Simulation summary

| Formula | Symmetry | Case | Method | Remark | Result |
|---|---|---|---|---|---|
| PdNi | R-3m | (10-10) face, film 6.1 angstroms in thickness | DFT (r2SCAN) | - | near-Fermi-level density of states (DOS, window half-width ≈ 0.2 eV) 0.774 states/eV per atom; spin polarisation of the electronic states near the Fermi level -64.42 %; maximum local spin moment 1.065 μB |
| GdLi | Pm-3m | - | r2SCAN+D4 | doubtful | near-Fermi-level density of states (DOS, window half-width ≈ 0.2 eV) 0.842 states/eV per atom; spin polarisation of the electronic states near the Fermi level 6.31 % |
| CoPtGeSi | P21 | (001) face, film 11.0 angstroms in thickness | DFT-PBE | - | near-Fermi-level density of states (DOS, window half-width ≈ 0.2 eV) 0.439 states/eV per atom |
| TaS | P-6m2 | (11-20) surface, 6.5 Å film | DFT-PBE | - | near-Fermi-level density of states (DOS, window half-width ≈ 0.2 eV) 0.717 states/eV per atom |
| Ta2PdS6 | C2/m | 2D sheet, 2 layers thick | WC | - | near-Fermi-level density of states (DOS, window half-width ≈ 0.2 eV) 0.153 states/eV per atom |
| PtCuAl3 | P3m1 | (11-20) surface, 6.4 Å film | DFT-PBE | - | near-Fermi-level density of states (DOS, window half-width ≈ 0.2 eV) 0.341 states/eV per atom |
| Rh3Al | P63/mmc | - | BLYP | - | near-Fermi-level density of states (DOS, window half-width ≈ 0.2 eV) 0.795 states/eV per atom |
| Au9HgSn2 | C2 | (100) face, film 4.4 angstroms in thickness | DFT-PBE | doubtful | near-Fermi-level density of states (DOS, window half-width ≈ 0.2 eV) 0.276 states/eV per atom |
| tetragonal PdF2 | - | - | DFT-PBEsol | - | near-Fermi-level density of states (DOS, window half-width ≈ 0.2 eV) 0.761 states/eV per atom |
| IrPtSi2 | Pmc21 | - | rev-vdW-DF2 | - | near-Fermi-level density of states (DOS, window half-width ≈ 0.2 eV) 0.146 states/eV per atom |
| TaTe2 | P63mc | 2D sheet, 2 layers thick | DFT (LDA) | - | near-Fermi-level density of states (DOS, window half-width ≈ 0.2 eV) 0.903 states/eV per atom |
| NbWTe4 | Cm | 2D sheet, layer number N = 1 | DFT (LDA) | - | near-Fermi-level density of states (DOS, window half-width ≈ 0.2 eV) 0.689 states/eV per atom |
| Pt2GeSi | Pmc21 | (010) surface, 12.2 Å film | DFT (r2SCAN) | - | near-Fermi-level density of states (DOS, window half-width ≈ 0.2 eV) 0.410 states/eV per atom |
| rock-salt NbC | - | - | DFT-PBEsol | - | near-Fermi-level density of states (DOS, window half-width ≈ 0.2 eV) 0.370 states/eV per atom; mean Fermi speed 8.014 10⁵ m/s |
| W2GeSi | P-6m2 | (11-20) face, film 4.7 angstroms in thickness | DFT-PBE | doubtful | near-Fermi-level density of states (DOS, window half-width ≈ 0.2 eV) 0.296 states/eV per atom |
| Zr2Ni | I4/mcm | (101) face, film 10.0 angstroms in thickness | DFT (r2SCAN) | - | near-Fermi-level density of states (DOS, window half-width ≈ 0.2 eV) 1.056 states/eV per atom |
| Hf4C3N | R-3m | (11-20) face, film 6.6 angstroms in thickness | DFT-PBEsol | - | near-Fermi-level density of states (DOS, window half-width ≈ 0.2 eV) 0.329 states/eV per atom |
| HfZrSi4 | Pmma | (100) face, film 3.7 angstroms in thickness | DFT-PBE | - | near-Fermi-level density of states (DOS, window half-width ≈ 0.2 eV) 0.602 states/eV per atom |
| NbWSe4 | Cm | 2D sheet, 3 layers thick | r2SCAN+SOC | - | near-Fermi-level density of states (DOS, window half-width ≈ 0.2 eV) 0.464 states/eV per atom |
| NiCu4 | C2/m | - | DFT-PBE | - | near-Fermi-level density of states (DOS, window half-width ≈ 0.2 eV) 0.478 states/eV per atom |
| Ru | - | (111)-oriented slab, film thickness ~11 Å | DFT (r2SCAN) | - | near-Fermi-level density of states (DOS, window half-width ≈ 0.2 eV) 1.192 states/eV per atom |
| Ti2Sn | P63/mmc | - | DFT-PBE | doubtful | near-Fermi-level density of states (DOS, window half-width ≈ 0.2 eV) 0.586 states/eV per atom |
| CaN2 | I4/mmm | - | DFT-PBEsol | - | near-Fermi-level density of states (DOS, window half-width ≈ 0.2 eV) 0.430 states/eV per atom; mean Fermi speed 5.646 10⁵ m/s |
| theta-Al2Cu | I4/mcm | (101) face, film 3.7 angstroms in thickness | DFT-PBEsol | - | near-Fermi-level density of states (DOS, window half-width ≈ 0.2 eV) 0.520 states/eV per atom |